crystal; symmetry; theory; remark; theoretical band gap Eg [eV]; expt.
Zn₃MoO₆; No. 62; DFT (r2SCAN); -; 2.33; -
LiPbNdIrO₆; No. 7; hybrid DFT (HSE06); 4f levels left out; 0.91; -
BaBiSbSe₂; No. 11; DFT (r2SCAN); -; 0.00; -
SbSe₂; No. 12; r2SCAN+rVV10; -; 0.31; -
BiAl₂Se₅; No. 12; r2SCAN+rVV10; -; 1.01; -
Ag₂MgSnSe₄; No. 121; hybrid DFT (HSE06); -; 1.02; -
InVO₄; No. 4; DD-RSH-CAM with spin-orbit coupling; -; 3.91; -
K₃LiGe₂Si₂; No. 62; hybrid DFT (HSE06); -; 1.79; -
TaMnSi2; P21; DFT (r2SCAN); -; 0.00; -
K3SmSb2; Ibam; HSEsol; 4f levels left out; 1.71; -
Cs₄ON₁₀; No. 5; r2SCAN+rVV10; -; 1.03; -
Mg₆As; No. 11; DFT (r2SCAN); -; 0.00; -
chalcopyrite CuInSe₂; No. 122; r2SCAN+rVV10; -; 0.00; band gap 1.04 eV (chalcopyrite, 300 K)
AgGeF₃; No. 14; DFT (r2SCAN); -; 3.46; -
CsMn₄AsS₃; No. 63; hybrid DFT (HSE06); -; 2.70; -
Cs₂KOsO₆; No. 31; hybrid DFT (HSE06); -; 2.83; -
C₁₆H₂O₆N₁₆Se₁₈S₂; No. 2; HSE06+D3; -; 1.53; -
AlGeSe; P-3m1; an optimally tuned hybrid with spin-orbit coupling; -; 1.23; -
KAu₂As; No. 122; r2SCAN+rVV10; -; 0.51; -
Cu₂Hg₂SnO₅; No. 2; r2SCAN+U+rVV10; -; 0.11; -
Mn2Ni; Pnma; DFT (r2SCAN); -; 0.00; -
TaIr₁₂In₃B₂; No. 224; hybrid DFT (HSE06); -; 0.00; -
Er₂NiAs₂; No. 194; hybrid DFT (HSE06); 4f levels left out; 0.00; -
Bi₂SiS₅; No. 2; r2SCAN+rVV10; -; 0.98; -